Computed values

[r2SCAN molecular dynamics] H-terminated Si(100)-(2×1) (one H per dimer atom), one impact of a neutral 50 eV Ar atom, straight down the normal, aimed 0.35 Å off the H atom sitting 1.4 Å above the top and 0.28 Å off the Si atom at the top, slab at 0 K, depth measured downward from the host's highest atom, negative above (remark: one trajectory, not a mean): distance from the projectile to its nearest atom (at 23.9 fs) = 1.42 Å, distance from the projectile to its nearest atom (at 34.4 fs) = 2.42 Å, distance from the projectile to its nearest atom (at 97.6 fs) = 2.87 Å, distance from the projectile to its nearest atom (at 192.2 fs) = 2.69 Å, distance from the projectile to its nearest atom (at 242.8 fs) = 3.21 Å, distance from the projectile to its nearest atom (at 311 fs) = 3.62 Å
[r2SCAN molecular dynamics] α-cristobalite SiO2(101) slab terminated by 2.4 OSiMe3 per nm² and 2.4 OH per nm², one impact of a neutral 50 eV Ar atom, incident along the normal, on a line that passes 1.79 Å from H 0.4 Å above the top and 1.19 Å from H 0.1 Å below the top, slab at 0 K, depths below the host's highest atom, negative above it (remark: one trajectory, not a mean): distance from the projectile to its nearest atom (at 423 fs) = 2.96 Å
[r2SCAN molecular dynamics] reconstructed clean β-Si3N4(0001), one impact of a neutral 5 eV O atom, impinging along the normal, 0.1 Å from the highest Si atom, its line 0.10 Å from an Si 0.6 Å down from the top and 1.66 Å from an N at the top, 0 K slab, depth counted downward from the host's highest atom, negative above it (remark: one trajectory, not a mean): distance from the projectile to its nearest atom (at 1.1 fs) = 3.27 Å, distance from the projectile to its nearest atom (at 9.1 fs) = 2.74 Å, distance from the projectile to its nearest atom (at 16.9 fs) = 2.14 Å, distance from the projectile to its nearest atom (at 24.5 fs) = 1.46 Å, distance from the projectile to its nearest atom (at 28.3 fs) = 1.28 Å, distance from the projectile to its nearest atom (at 40.3 fs) = 1.93 Å
[r2SCAN molecular dynamics] fluorinated monoclinic HfO2(-111) at a coverage of 18.3 F nm⁻², one impact of a neutral 50 eV Ar atom, incidence angle 0° from the normal, closest approach of the incident line 1.88 Å to F 1.8 Å up and 1.18 Å to F 1.2 Å up from the top, substrate temperature 0 K, depths taken below the uppermost host atom, with negative values above it (remark: one trajectory, not a mean): distance from the projectile to its nearest atom (at 0.8 fs) = 3.23 Å, distance from the projectile to its nearest atom (at 5 fs) = 2.73 Å, distance from the projectile to its nearest atom (at 9.2 fs) = 2.24 Å, distance from the projectile to its nearest atom (at 13.5 fs) = 1.76 Å, distance from the projectile to its nearest atom (at 18.3 fs) = 1.57 Å, distance from the projectile to its nearest atom (at 23.7 fs) = 1.95 Å